crystal	space group	case	theory	remark	result
cubic As1 Ga1	F-43m, cubic	stretched along [111] with all other stress components relaxed to a constant 8 GPa hydrostatic pressure, stress and strain in excess of their hydrostatic values	RPBE	-	true tensile stress σ at ε = 1% 1.42 GPa; true tensile stress σ at ε = 2.5% 3.51 GPa; true tensile stress σ at ε = 5% 6.89 GPa; true tensile stress σ at ε = 7.5% 10.0 GPa; true tensile stress σ at ε = 10% 12.8 GPa; true tensile stress σ at ε = 12.5% 15.1 GPa
hexagonal Ru	P63/mmc, hexagonal	stretched along [0001] with all other stress components relaxed to a constant 4 GPa hydrostatic pressure, stress and strain in excess of their hydrostatic values	GGA-PBEsol	-	true tensile stress σ at ε = 1% 6.17 GPa; true tensile stress σ at ε = 2.5% 14.9 GPa; true tensile stress σ at ε = 5% 27.8 GPa; true tensile stress σ at ε = 7.5% 38.7 GPa
Al1 N1	P63mc, hexagonal	ordered alloy with zinc at a site fraction x = 1/8 on the aluminum sublattice, wurtzite, charge-neutral Al7ZnN8 supercell, space group P3m1, uniaxial tension along [0001], other stress components relaxed	r²SCAN	-	true tensile stress σ at ε = 1% 2.71 GPa; true tensile stress σ at ε = 2.5% 7.80 GPa; true tensile stress σ at ε = 5% 16.6 GPa; true tensile stress σ at ε = 7.5% 25.0 GPa; true tensile stress σ at ε = 10% 32.3 GPa; true tensile stress σ at ε = 12.5% 38.0 GPa
TiN	Fm-3m	under a constant hydrostatic tension of 2 GPa, in tension along [100], other stresses relaxed, stress and strain counted from the hydrostatic state	RPBE	past the first instability in r2SCAN	true tensile stress σ at ε = 10% 25.8 GPa; true tensile stress σ at ε = 12.5% 26.9 GPa; true tensile stress σ at ε = 15% 26.6 GPa; true tensile stress σ at ε = 17.5% 25.6 GPa
cubic Cu	Fm-3m, cubic	stretched along [111] with all other stress components relaxed to a constant 4 GPa hydrostatic pressure, stress and strain in excess of their hydrostatic values	RPBE	past the first instability in r2SCAN	true tensile stress σ at ε = 27.5% 22.2 GPa; true tensile stress σ at ε = 30% 21.3 GPa
cubic Si	Fd-3m, cubic	stretched along [111] with all other stress components relaxed to a constant 4 GPa hydrostatic pressure, stress and strain in excess of their hydrostatic values	GGA-PBEsol	-	true tensile stress σ at ε = 15% 22.6 GPa; true tensile stress σ at ε = 17.5% 23.9 GPa; true tensile stress σ at ε = 20% 24.4 GPa; true tensile stress σ at ε = 22.5% 24.3 GPa; true tensile stress σ at ε = 25% 23.7 GPa
hexagonal C1 W1	P-6m2, hexagonal	WC-type, uniaxial tension along [2-1-10], other stress components relaxed	GGA-PBEsol	-	true tensile stress σ at ε = 30% 60.3 GPa
RuAl	Pm-3m	under a constant hydrostatic tension of 2 GPa, in tension along [111], other stresses relaxed, stress and strain counted from the hydrostatic state	r²SCAN	run without spin, though a magnetic state lies lower at the highest stress; past the first instability in r2SCAN	true tensile stress σ at ε = 15% 23.4 GPa; true tensile stress σ at ε = 17.5% 23.7 GPa; true tensile stress σ at ε = 20% 23.5 GPa; true tensile stress σ at ε = 22.5% 23.2 GPa
cubic Ta	Im-3m, cubic	tensile loading in the [111] direction, uniaxial stress state	r²SCAN	the structure may change to another form before the highest stress; past the first instability in r2SCAN	true tensile stress σ at ε = 22.5% 23.9 GPa; true tensile stress σ at ε = 25% 25.7 GPa; true tensile stress σ at ε = 27.5% 27.3 GPa; true tensile stress σ at ε = 30% 28.7 GPa; true tensile stress σ at ε = 32.5% 29.6 GPa; true tensile stress σ at ε = 35% 30.1 GPa
cubic Ge	Fd-3m, cubic	tensile loading in the [211] direction, uniaxial stress state	r²SCAN	-	true tensile stress σ at ε = 1% 1.34 GPa; true tensile stress σ at ε = 2.5% 3.28 GPa; true tensile stress σ at ε = 5% 6.12 GPa; true tensile stress σ at ε = 7.5% 8.68 GPa; true tensile stress σ at ε = 10% 10.7 GPa; true tensile stress σ at ε = 12.5% 12.3 GPa
MoSi2	I4/mmm	C11b structure, under a constant hydrostatic tension of 2 GPa, in tension along [100], other stresses relaxed, stress and strain counted from the hydrostatic state	GGA-PBEsol	-	true tensile stress σ at ε = 1% 3.60 GPa; true tensile stress σ at ε = 2.5% 8.68 GPa; true tensile stress σ at ε = 5% 16.3 GPa; true tensile stress σ at ε = 7.5% 22.9 GPa; true tensile stress σ at ε = 10% 28.5 GPa; true tensile stress σ at ε = 12.5% 33.0 GPa
hexagonal N1 Ta1	P-6m2, hexagonal	WC structure, uniaxial tensile stress along [2-1-10] superimposed on a constant 2 GPa hydrostatic tension, stress and strain measured from the hydrostatically prestressed state	GGA-PBEsol	-	true tensile stress σ at ε = 15% 55.5 GPa; true tensile stress σ at ε = 17.5% 59.6 GPa; true tensile stress σ at ε = 20% 62.3 GPa; true tensile stress σ at ε = 22.5% 63.8 GPa; true tensile stress σ at ε = 25% 64.0 GPa; true tensile stress σ at ε = 27.5% 63.3 GPa
Si3N4	P63/m	β-Si3N4-type structure, in uniaxial strain normal to (11-20), lateral lattice held	GGA-PBEsol	-	true tensile stress σ at ε = 24% 48.4 GPa
monoclinic Ga2 O3	C2/m, monoclinic	β-Ga₂O₃-type cell with a longest and b shortest, β = 104°, strain applied only perpendicular to the (001) planes, transverse dimensions held constant	GGA-PBEsol	past the first instability in r2SCAN	true tensile stress σ at ε = 11.1% 28.2 GPa; true tensile stress σ at ε = 11.7% 28.5 GPa; true tensile stress σ at ε = 12% 28.7 GPa; true tensile stress σ at ε = 12.4% 27.8 GPa; true tensile stress σ at ε = 12.8% 15.8 GPa; true tensile stress σ at ε = 13.5% 11.9 GPa
tetragonal Ba1 O3 Ti1	P4mm, tetragonal	tetragonal perovskite structure, in tension along [001], other stresses relaxed	GGA-PBEsol	in r2SCAN the structure is unstable, or nearly so, even before it's strained	true tensile stress σ at ε = 12.5% 3.97 GPa; true tensile stress σ at ε = 15% 3.85 GPa
hexagonal Ga1 N1	P63mc, hexagonal	B4 structure, tensile axis ∥ [0001], uniaxial stress state	GGA-PBEsol	-	true tensile stress σ at ε = 13.9% 33.6 GPa; true tensile stress σ at ε = 15% 33.5 GPa; true tensile stress σ at ε = 15.6% 32.6 GPa; true tensile stress σ at ε = 16.2% 31.8 GPa; true tensile stress σ at ε = 17.5% 28.4 GPa
cubic Ga1 P1	F-43m, cubic	tensile loading in the [100] direction, uniaxial stress state	GGA-PBEsol	-	true tensile stress σ at ε = 1% 0.98 GPa; true tensile stress σ at ε = 2.5% 2.52 GPa; true tensile stress σ at ε = 5% 5.17 GPa; true tensile stress σ at ε = 7.5% 7.95 GPa; true tensile stress σ at ε = 10% 10.7 GPa; true tensile stress σ at ε = 12.5% 13.4 GPa
NiAl	Pm-3m	under a constant hydrostatic pressure of 8 GPa, in tension along [111], other stresses relaxed, stress and strain counted from the hydrostatic state	r²SCAN	-	true tensile stress σ at ε = 1% 3.50 GPa; true tensile stress σ at ε = 2.5% 8.20 GPa; true tensile stress σ at ε = 5% 14.9 GPa; true tensile stress σ at ε = 7.5% 20.0 GPa; true tensile stress σ at ε = 10% 23.9 GPa; true tensile stress σ at ε = 12.5% 26.7 GPa
Ir	Fm-3m	under a constant hydrostatic tension of 2 GPa, in tension along [100], other stresses relaxed, stress and strain counted from the hydrostatic state	RPBE	past the first instability in r2SCAN	true tensile stress σ at ε = 27.5% 43.3 GPa; true tensile stress σ at ε = 30% 42.5 GPa
tetragonal Si2 W1	I4/mmm, tetragonal	C11b structure, [100] tension at a constant hydrostatic pressure of 8 GPa, other stress components relaxed, stress and strain relative to the hydrostatic state	r²SCAN	-	true tensile stress σ at ε = 1% 4.42 GPa; true tensile stress σ at ε = 2.5% 10.6 GPa; true tensile stress σ at ε = 5% 19.8 GPa; true tensile stress σ at ε = 7.5% 27.8 GPa; true tensile stress σ at ε = 10% 34.6 GPa; true tensile stress σ at ε = 12.5% 40.4 GPa
cubic Al2 Au1	Fm-3m, cubic	cubic fluorite phase, [100] tensile loading, zero lateral and shear stresses	r²SCAN	past the first instability in r2SCAN	true tensile stress σ at ε = 17.5% 12.7 GPa; true tensile stress σ at ε = 20% 14.6 GPa; true tensile stress σ at ε = 22.5% 16.3 GPa; true tensile stress σ at ε = 25% 17.7 GPa; true tensile stress σ at ε = 27.5% 18.9 GPa; true tensile stress σ at ε = 30% 20.0 GPa
W	Im-3m	in uniaxial strain normal to (110), lateral lattice held	RPBE	-	true tensile stress σ at ε = 1.2% 5.69 GPa; true tensile stress σ at ε = 3% 13.3 GPa; true tensile stress σ at ε = 6% 24.2 GPa; true tensile stress σ at ε = 9% 32.6 GPa; true tensile stress σ at ε = 12% 38.6 GPa; true tensile stress σ at ε = 15% 42.7 GPa
cubic Co1 Si2	Fm-3m, cubic	cubic fluorite phase, [111] tensile loading, zero lateral and shear stresses	GGA-PBEsol	-	true tensile stress σ at ε = 1% 2.38 GPa; true tensile stress σ at ε = 2.5% 5.64 GPa; true tensile stress σ at ε = 5% 10.1 GPa; true tensile stress σ at ε = 7.5% 12.4 GPa; true tensile stress σ at ε = 8.8% 12.8 GPa; true tensile stress σ at ε = 10% 13.1 GPa
hexagonal C1 Si1	P63mc, hexagonal	4H, uniaxial tensile stress along [10-11]	GGA-PBEsol	-	true tensile stress σ at ε = 15% 47.5 GPa; true tensile stress σ at ε = 17.5% 51.0 GPa; true tensile stress σ at ε = 20% 52.5 GPa; true tensile stress σ at ε = 21.2% 52.0 GPa
cubic In1 Sb1	F-43m, cubic	tensile loading in the [110] direction, uniaxial stress state	GGA-PBEsol	-	true tensile stress σ at ε = 15% 5.74 GPa; true tensile stress σ at ε = 17.5% 5.91 GPa; true tensile stress σ at ε = 18.1% 5.90 GPa; true tensile stress σ at ε = 18.8% 5.89 GPa; true tensile stress σ at ε = 19.4% 5.79 GPa; true tensile stress σ at ε = 20% 5.57 GPa
cubic In1 P1	F-43m, cubic	tensile loading in the [210] direction, uniaxial stress state	r²SCAN	-	true tensile stress σ at ε = 27.5% 12.0 GPa
cubic Ni	Fm-3m, cubic	tensile loading in the [110] direction, uniaxial stress state	GGA-PBEsol	-	true tensile stress σ at ε = 1% 2.77 GPa; true tensile stress σ at ε = 2.5% 6.11 GPa; true tensile stress σ at ε = 5% 9.78 GPa; true tensile stress σ at ε = 6.2% 10.8 GPa; true tensile stress σ at ε = 7.5% 11.5 GPa; true tensile stress σ at ε = 8.5% 11.5 GPa
cubic Al	Fm-3m, cubic	stretched along [111] with all other stress components relaxed to a constant 8 GPa hydrostatic pressure, stress and strain in excess of their hydrostatic values	r²SCAN	-	true tensile stress σ at ε = 1% 1.72 GPa; true tensile stress σ at ε = 2.5% 4.08 GPa; true tensile stress σ at ε = 5% 7.53 GPa; true tensile stress σ at ε = 7.5% 10.5 GPa; true tensile stress σ at ε = 10% 13.0 GPa; true tensile stress σ at ε = 12.5% 15.1 GPa
Mo	Im-3m	in tension along [100], other stresses relaxed	GGA-PBEsol	-	true tensile stress σ at ε = 12.5% 30.0 GPa; true tensile stress σ at ε = 13.8% 29.4 GPa; true tensile stress σ at ε = 15% 28.0 GPa
cubic As1 In1	F-43m, cubic	tensile loading in the [100] direction, uniaxial stress state	GGA-PBEsol	-	true tensile stress σ at ε = 15% 8.44 GPa; true tensile stress σ at ε = 17.5% 9.76 GPa; true tensile stress σ at ε = 20% 10.9 GPa; true tensile stress σ at ε = 22.5% 11.9 GPa; true tensile stress σ at ε = 25% 12.5 GPa; true tensile stress σ at ε = 27.5% 13.0 GPa
cubic C	Fd-3m, cubic	strained along the (110) plane normal, no lateral cell relaxation	RPBE	-	true tensile stress σ at ε = 18% 104.5 GPa